DFT results

compound & symmetry & method & result \\
\hline
Mg₃Hf₂TiN₆ & C2/m & r²SCAN & bulk over shear modulus 1.34; longitudinal sound speed 7.46 km/s; transverse sound speed 4.56 km/s; mean sound speed 5.04 km/s; Debye temperature 680 K; minimum lattice thermal conductivity 1.9 W/(m K) \\
ordered Sn₀.₅Ge₀.₅S & Pm & r2SCAN+rVV10 & hole mass (at 8° from a) 0.23 m_e; hole mass (along b) 0.44 m_e; hole mass (at 8° from the normal to the ab plane) 0.63 m_e \\